crystal, space group, functional, magnetic moment per atom [Bohr magnetons per atom]
tetragonal ReK2F6, P4_2/mnm, r2SCAN meta-GGA, 0.33
tetragonal GaZn2CoCa, P4/mmm, r2SCAN meta-GGA, 0.00
cubic PdNi6Sc12, Im-3, r2SCAN meta-GGA, 0.20
rhombohedral U4CeO10, R-3m, r2SCAN+U, 0.53
rhombohedral EuCs4Cl6, R-3c, r2SCAN+rVV10, 0.64
monoclinic Sc6As2S, C2/m, r2SCAN meta-GGA, 0.00
monoclinic NbIr3Rb2O12, C2, r2SCAN meta-GGA, 0.00
Mg3NiPt12, P4/mmm, r2SCAN meta-GGA, 0.00
monoclinic CeTl3Sb2S6, C2/m, r2SCAN+rVV10, 0.08
orthorhombic AlCaSr, Cmcm, r2SCAN meta-GGA, 0.13
monoclinic NiCu4Ge2S7, C2, r2SCAN meta-GGA, 0.00
NbFe4P2, P42/mnm, r2SCAN meta-GGA, 1.25
trigonal Mn2PbKBr8, P-3, r2SCAN+U+rVV10, 0.75
poitevinite (CuSO4·H2O), -, r2SCAN+U+rVV10, 0.00
Gd3Te2Se2, C2/m, r2SCAN+rVV10, 0.00
cubic AmFeLaKO6, F-43m, r2SCAN+U, 0.90